Computed values

formula; space group; functional; magnetic moment [μB per atom]
CrCuF8; P-1; r²SCAN+U+rVV10; 0.10